Calculated properties

According to optB88-vdW, intermetallic MnIr<sub>2</sub>Al<sub>4</sub> (R-3m) has a density of states N(E) averaged over approximately E<sub>F</sub> ± 0.2 eV of 0.319 states/eV per atom, a spin polarisation of the electronic states near the Fermi level of -22.43 % and a largest single-site spin moment (m<sub>max</sub>) of 3.007 μ_B.
At the TASK level, intermetallic Rh<sub>2</sub>Pd (P-3m1) shows a density of states N(E) averaged over approximately E<sub>F</sub> ± 0.2 eV of 1.556 states/eV per atom and an average electron speed at the Fermi level of 3.784 10⁵ m/s.